Calculated properties

formula	space group	method	conduction-band density-of-states effective mass [mₑ]	conduction-band effective DOS at room temperature [cm⁻³]	energy separation to the next conduction band [eV]	effective mass (holes) [mₑ]	density-of-states mass m$_{d}$* for holes [mₑ]	effective valence band density of states (300 K) [cm⁻³]
Na3ZnH5	I4/mcm	r²SCAN	2.6	1.1e+20	0.00	1.3	1.2	3.4e+19